Within r2SCAN+U, monoclinic Na₃Mn₂SbO₆ (space group C2/m) is found to have a bulk modulus of 101 GPa.